First-principles data

ωB97M-V//r2SCAN+rVV10 gives the reaction N-H* + HfCl4 → N-HfCl3* + HCl at a full inhibitor layer of acetylacetone (enol) (bound by Hacac + NH2* → C5H7O2* + NH3; 3.4 per nm²) on a-Si$_3$N$_4$ with 4.3 NH$_2$/nm² and 4.3 NH/nm² (1.16 nm² supercell) (remark: not checked against measurements; an unconfirmed saddle; its edge-sharing tetrahedra may be unusually reactive; one patch of a glass that a learned potential made; the slab has a lower form) an apparent activation energy relative to the separated reactants of 1.40 eV, an activation barrier from the adsorbed state of 2.83 eV and a transition-state destabilization by the inhibitor (positive if raised), inhibited minus uninhibited surface at their respective best sites of 2.72 eV.
HSE06-D3(BJ)//r2SCAN+rVV10 gives the reaction [C6H4N3]* + RuO4 → [C6H4N3]O2RuO2* at a full inhibitor layer of benzotriazole (bound by benzotriazole + OH* → C6H4N3* + H2O; 2.1 per nm²), less one molecule per cell, on a-SiO$_2$ with a surface OH coverage of 4.1 per nm² (1.45 nm² supercell) (remark: not checked against measurements; a higher saddle may lie on the way; an unconfirmed saddle; one patch of a glass that a learned potential made; the reference layer relaxed to a lower form; the slab has a lower form) an apparent activation energy relative to the separated reactants of 0.18 eV and an activation barrier from the adsorbed state of 0.71 eV.
r2SCAN+rVV10 gives the reaction [C6H15O3Si]* + Hf(MeCp)2Me(OMe) → Me* + [C6H15O3Si]Hf(MeCp)2(OMe)* (Hf(MeCp)2Me(OMe) = methoxo(methyl)bis(methylcyclopentadienyl)hafnium) at a full inhibitor layer of trimethoxy(propyl)silane (bound by Si(nPr)(OMe)3 → SiC6H15O3* + ½ H2; 1.9 per nm²) on bare Ru(0001) surface (1.57 nm² supercell) (remark: not checked against measurements) an apparent activation energy relative to the separated reactants of 1.38 eV, an activation barrier from the adsorbed state of 2.20 eV and a reaction energy from the separated reactants to the adsorbed products of 0.09 eV.
rev-vdW-DF2//r2SCAN+rVV10 gives the reaction O-H* + HfCp2Me2 → O-Hf(C5H5)2Me* + CH4 (HfCp2Me2 = bis(cyclopentadienyl)dimethylhafnium) at a full inhibitor layer of (dimethylamino)trimethylsilane (bound by SiMe3(NMe2) + H* → SiC3H9* + C2H7N; 2.5 per nm²) on a-HfO$_2$ with a surface OH coverage of 6.7 per nm² (1.19 nm² supercell) (remark: not checked against measurements; one patch of a glass that a learned potential made) an apparent activation energy relative to the separated reactants of 1.55 eV, an activation barrier from the adsorbed state of 2.21 eV, a transition-state destabilization by the inhibitor (positive if raised), inhibited minus uninhibited surface at their respective best sites of 1.82 eV, a reaction energy from the separated reactants to the adsorbed products of -0.70 eV and an E(separated products) − E(separated reactants) of -0.57 eV.
optB88-vdW//r2SCAN+rVV10 gives the reaction [C6H6N]* + Mo(cht)(CO)3 → [C6H6N]Mo(cht)(CO)2* + CO (Mo(cht)(CO)3 = tricarbonyl(cycloheptatriene)molybdenum) at a full inhibitor layer of aniline (bound by aniline + OH* → C6H6N* + H2O; 4.5 per nm²), less one molecule per cell, on a-Al$_2$O$_3$ with a surface OH coverage of 7.2 per nm² (1.11 nm² supercell) (remark: not checked against measurements; a spectator ligand has slipped on or left its metal; from a constrained structure, not a true saddle; one patch of a glass that a learned potential made; the slab has a lower form) an apparent activation energy relative to the separated reactants of 1.32 eV and an activation barrier from the adsorbed state of 2.17 eV.
rev-vdW-DF2//r2SCAN+rVV10 gives the reaction Ru(tmm)(CO)3 → Ru(tmm)(CO)2* + CO* (Ru(tmm)(CO)3 = tricarbonyl(trimethylenemethane)ruthenium) at a full inhibitor layer of 3-hexyne (bound by hexyne → C6H9* + H*; 2.6 per nm²) on bare C54 TiSi$_2$(001) surface (1.57 nm² supercell) (remark: not checked against measurements; an unconfirmed saddle; the slab has a lower form) an apparent activation energy relative to the separated reactants of 1.12 eV, an activation barrier from the adsorbed state of 1.44 eV and a transition-state destabilization by the inhibitor (positive if raised), inhibited minus uninhibited surface at their respective best sites of 3.38 eV.
optB88-vdW//r2SCAN+rVV10 predicts that the reaction HfCl4 → HfCl3* + Cl* at a full inhibitor layer of C6H6 (bound by C6H6 → C6H5* + ½ H2; 2.7 per nm²), less one molecule per cell, on bare W(110) surface (1.48 nm² supercell) (remark: not checked against measurements; from a constrained structure, not a true saddle) has an apparent activation energy relative to the separated reactants of -2.45 eV and a transition-state destabilization by the inhibitor (positive if raised), inhibited minus uninhibited surface at their respective best sites of -0.01 eV.
ωB97M-V//r2SCAN+rVV10 gives the reaction O-[C3H9Si]* + MoO2Cl2 → O-MoO2Cl* + [C3H9Si]Cl at a full inhibitor layer of (dimethylamino)trimethylsilane (bound by SiMe3(NMe2) + H* → SiC3H9* + C2H7N; 3.0 per nm²), less one molecule per cell, on hydroxylated monoclinic ZrO$_2$($\bar{1}$11) with 4.5 bridging OH nm⁻² (1.33 nm² supercell) (remark: not checked against measurements) an apparent activation energy relative to the separated reactants of -0.60 eV, an activation barrier from the adsorbed state of 1.34 eV, a reaction energy from the separated reactants to the adsorbed products of -2.14 eV and an E(separated products) − E(separated reactants) of -1.14 eV.